With hybrid DFT (HSE06), we obtain for a neutral Mg vacancy in MgZnO2 in R-3m (28-atom cell) a theoretical widest band gap in the vicinity of the Fermi level of 3.932 eV, a theoretical gap between the highest occupied and lowest unoccupied levels of 0.000 eV, a net μ<sub>spin</sub> per cell of 2 Bohr magnetons and a maximum site-projected spin moment of 0.196 Bohr magnetons. In experiments on Mg0.5Zn0.5O (alloy), the band gap is 4.5 eV (film, metastable solid solution).